DFT results

We ran rev-vdW-DF2 on the elementary step MoO₂Cl₂* → MoOCl₂* + O* on the Si termination of Mo₃Si(110) at 7.4 nm⁻² Cl precoverage (periodic surface cell of 1.35 square nanometres) (remark: the layer rearranges into a higher form than its reference, and a lower one may exist) and found that its breaking Mo-O bond distance at the TS is 2.53 Å, its magnitude of the TS imaginary frequency with the slab atoms held fixed is 90 cm⁻¹, its net Bader charge of the adsorbate at the transition state is -2.45 e and its ZPVE correction to the forward barrier height is -0.03 eV.
When *MoOCl₄ → *MoCl₄ + *O on Mo(321) predosed with chlorine to 7.2 atoms nm⁻² (periodic surface cell of 1.11 square nanometres) is calculated with rev-vdW-DF2 (remark: the layer rearranges into a higher form than its reference, and a lower one may exist; further bonds break past the saddle), the breaking Mo-O bond distance at the TS is 2.21 Å, the magnitude of the TS imaginary frequency with the slab atoms held fixed is 11 cm⁻¹, the net Bader charge of the adsorbate at the transition state is -2.24 e and the ZPVE correction to the forward barrier height is -0.02 eV.